DFT-PBEsol predicts that a neutral V_Ga center (site 3 of 4) in tin gallium selenide (SnGa4Se7) (space group Pc, monoclinic) (24-atom supercell) has a mean outward NN displacement Δr around the defect of -0.167 Å and a greatest distance moved by any host atom of 1.399 Å.
DFT-PBEsol predicts that a neutral Sn_Ge center in ordered Sn0.5Ge0.25Si0.25 (space group P-4m2, tetragonal) (32-atom supercell at +0.5% (001) epitaxial strain) has a mean outward NN displacement Δr around the defect of 0.127 Å and a greatest distance moved by any host atom of 0.127 Å.
DFT-PBEsol predicts that a neutral V_Y center in Y2GeSiO7 (space group Cm, monoclinic) (33-atom supercell) has a mean outward NN displacement Δr around the defect of 0.430 Å and a greatest distance moved by any host atom of 0.898 Å.
DFT-r2SCAN gives a neutral V_Li center in Li-Ag-Al compound LiAg2Al (space group Fm-3m, cubic) (32-atom supercell) a mean outward NN displacement Δr around the defect of -0.073 Å and a greatest distance moved by any host atom of 0.073 Å.
DFT-PBEsol predicts that a neutral V_Ge center (site 1 of 2) in Si2CGe (space group P3m1, trigonal) (32-atom supercell) has a mean outward NN displacement Δr around the defect of -0.492 Å and a greatest distance moved by any host atom of 0.561 Å.
DFT-r2SCAN gives a neutral V_Co center in cobalt nickel silicide (Co3NiSi8) (space group Pm-3m, cubic) (24-atom supercell) a mean outward NN displacement Δr around the defect of -0.020 Å and a greatest distance moved by any host atom of 0.022 Å.
DFT-PBE predicts that a neutral Ni-on-Mn antisite in MnCoNi6 (space group P4/mmm) (32-atom cell) has a mean outward NN displacement Δr around the defect of -0.016 Å and a greatest distance moved by any host atom of 0.025 Å.
DFT-r2SCAN predicts that a neutral V_Si center (4-fold site) in lanthanum iridium silicide (LaIrSi3) (space group I4mm, tetragonal) (25-atom supercell) has a mean outward NN displacement Δr around the defect of 0.061 Å and a greatest distance moved by any host atom of 0.093 Å.
DFT-PBE gives a neutral V_Ga center (site 1 of 2) in gallium aluminum arsenide (Ga2AlAs3) (space group P3m1, trigonal) (24-atom supercell) a mean outward NN displacement Δr around the defect of -0.196 Å and a greatest distance moved by any host atom of 0.269 Å.
DFT-PBEsol predicts that a neutral Ta_Nb center in Ta-Nb-Ru compound Ta2NbRu3 (space group P4/mmm, tetragonal) (24-atom supercell) has a mean outward NN displacement Δr around the defect of -0.006 Å and a greatest distance moved by any host atom of 0.012 Å.
DFT-PBEsol predicts that a neutral Sb_In center in ordered In0.5Ga0.5Sb (space group P3m1, trigonal) (36-atom supercell) has a mean outward NN displacement Δr around the defect of 0.120 Å and a greatest distance moved by any host atom of 0.164 Å.
DFT-PBEsol gives a neutral Si vacancy in TiSi2O6 (space group C222) (36-atom cell) a mean outward NN displacement Δr around the defect of -0.296 Å and a greatest distance moved by any host atom of 1.209 Å.
DFT-PBEsol predicts that a neutral V_Te center in ordered Mg0.75Zn0.25S0.5Te0.5 (space group Cmm2, orthorhombic) (32-atom supercell) has a mean outward NN displacement Δr around the defect of -0.330 Å and a greatest distance moved by any host atom of 0.785 Å.
DFT-PBEsol predicts that a neutral V_B center in Ga2AlBN4 (space group Pm, monoclinic) (32-atom supercell) has a mean outward NN displacement Δr around the defect of 0.378 Å and a greatest distance moved by any host atom of 0.518 Å.
PBE+D3(BJ) predicts that a neutral W vacancy in NbWS2Se2 (space group P3m1) (24-atom cell) has a mean outward NN displacement Δr around the defect of 0.015 Å and a greatest distance moved by any host atom of 0.112 Å.
PBE+D3(BJ) predicts that a neutral Pt-on-Se antisite (site 3 of 3) in SnPtSSe3 (space group P3m1) (24-atom cell) has a mean outward NN displacement Δr around the defect of -0.164 Å and a greatest distance moved by any host atom of 0.227 Å.
DFT (LDA) gives a neutral Ta_Nb center in tantalum niobium tungsten carbide (TaNbWC3) (space group I4mm, tetragonal) (30-atom supercell) a mean outward NN displacement Δr around the defect of -0.014 Å and a greatest distance moved by any host atom of 0.107 Å.
DFT-PBEsol gives a neutral V_Ni center in nickel(II) aluminate (NiAl2O4) (space group Fddd, orthorhombic) (28-atom supercell) a mean outward NN displacement Δr around the defect of 0.059 Å and a greatest distance moved by any host atom of 0.076 Å.
DFT-PBEsol predicts that a neutral O vacancy (site 4 of 5) in In2GeSiO7 (space group Cm) (33-atom cell) has a mean outward NN displacement Δr around the defect of -0.141 Å and a greatest distance moved by any host atom of 0.192 Å.
DFT-PBEsol gives a neutral V_Mo center in Nb-Mo compound NbMo2 (space group P-3m1, trigonal) (27-atom supercell) a mean outward NN displacement Δr around the defect of -0.026 Å and a greatest distance moved by any host atom of 0.121 Å.
DFT-r2SCAN predicts that a neutral Al_In center in ordered In0.25Ga0.5Al0.25P (space group Amm2, orthorhombic) (32-atom supercell) has a mean outward NN displacement Δr around the defect of -0.136 Å and a greatest distance moved by any host atom of 0.141 Å.
r2SCAN+D3(BJ) predicts that a neutral V_W center in tungsten titanium molybdenum sulfide (WTiMoS6) (space group P3m1, trigonal) (36-atom supercell) has a mean outward NN displacement Δr around the defect of 0.037 Å and a greatest distance moved by any host atom of 0.105 Å.
DFT-PBE gives a neutral Ga_Al center in ordered Ga0.5Al0.5P0.5Sb0.5 (space group Pmm2, orthorhombic) (32-atom supercell) a mean outward NN displacement Δr around the defect of 0.005 Å and a greatest distance moved by any host atom of 0.016 Å.
DFT-r2SCAN gives a neutral V_Cd center (site 3 of 4) in Cd4Hg2SSe5 (space group Cm, monoclinic) (36-atom supercell) a mean outward NN displacement Δr around the defect of -0.156 Å and a greatest distance moved by any host atom of 0.220 Å.
DFT-PBE gives a neutral V_S center (4-fold site) in indium scandium sulfide (InScS3) (space group P63/mmc, hexagonal) (30-atom supercell) a mean outward NN displacement Δr around the defect of 0.430 Å and a greatest distance moved by any host atom of 0.435 Å.
DFT-r2SCAN gives a neutral Ni_Al center (next to 10 Al and 2 Ni) in Ni-Al compound NiAl5 (space group P2/m, monoclinic) (36-atom supercell) a mean outward NN displacement Δr around the defect of -0.056 Å and a greatest distance moved by any host atom of 0.421 Å.
DFT-PBEsol predicts that a neutral V_Zr center (site 1 of 3) in ordered Hf0.25Zr0.75S2 (space group P1, triclinic) (24-atom supercell) has a mean outward NN displacement Δr around the defect of 0.193 Å and a greatest distance moved by any host atom of 1.213 Å.
PBE+D3(BJ) gives a neutral V_Bi center (site 1 of 2) in BiScSTe2 (space group R3m, rhombohedral) (30-atom supercell) a mean outward NN displacement Δr around the defect of -0.496 Å and a greatest distance moved by any host atom of 2.554 Å.
DFT-PBEsol predicts that a neutral Al vacancy (next to 2 Ag and 4 Al) in Hf4AuAgAl6 (space group C2/m) (36-atom cell) has a mean outward NN displacement Δr around the defect of -0.129 Å and a greatest distance moved by any host atom of 0.168 Å.
DFT-r2SCAN predicts that a neutral V_Ni center (next to 3 Ni and 3 Se) in copper nickel selenide (CuNiSe2) (space group P3m1, trigonal) (36-atom supercell) has a mean outward NN displacement Δr around the defect of 0.082 Å and a greatest distance moved by any host atom of 0.193 Å.
DFT (LDA) predicts that a neutral Pt_Ge center in ordered TiPtSi0.5Ge0.5 (space group P-4m2, tetragonal) (24-atom supercell) has a mean outward NN displacement Δr around the defect of 0.110 Å and a greatest distance moved by any host atom of 0.113 Å.
DFT (LDA) gives a neutral Ti_Sn center in titanium tin sulfide (TiSnS4) (space group I-4, tetragonal) (30-atom supercell) a mean outward NN displacement Δr around the defect of -0.155 Å and a greatest distance moved by any host atom of 0.156 Å.